Calculated properties

formula	space group	theory	shear modulus μ [GPa]	Young's modulus [GPa]
BaI6K4	R-3c, no. 167	r²SCAN+rVV10	4	11
N4Sc3Ta	Pm-3m, no. 221	r²SCAN	191	457
BiGe2In	I-42d, no. 122	r²SCAN+rVV10	23	60
La2Rh4Sb3	Cmce, no. 64	r²SCAN	44	117
Fe4AlSi3	P4/mmm	r²SCAN	166	410
Ba2GaRh	R3m, no. 160	r²SCAN+rVV10	4	12
Cu2RbSb2	C2/m, no. 12	r²SCAN+rVV10	20	50
güggenite (Cu2MgO3)	-	r²SCAN+rVV10	68	172